Calculations on K₂HgCl₄ in Cmmm, No. 65 with r2SCAN+rVV10 yield a ΔH_f of -1.65 eV/atom.
With r2SCAN+rVV10, we obtain for RaSr2PbTe4 in Cmmm a ΔH_f of -1.61 eV/atom.